Mg2La3Au3Sn (Amm2), (010) surface, 19.6 Å film by DFT-r2SCAN → calculated band gap Eg 0.00 eV
NbPt2 (Immm) by WC → calculated band gap Eg 0.00 eV
VCu2(11-20) surface (P6/mmm), slab thickness = 8.3 Å by DFT-PBEsol → calculated band gap Eg 0.00 eV
SrCa8Bi6 (R-3), (0001) surface, 14.5 Å film by HISS+SOC → calculated band gap Eg 1.30 eV